DFT results

formula	space group	case	theory	density of electronic states g(E) within roughly 0.2 eV on either side of the Fermi level [states/eV per atom]
CdZn(11-20)	No. 187	10.2 Å film	PW91	0.325
orthorhombic tungsten(IV) telluride	-	2D sheet, 1 layer	rVV10	0.177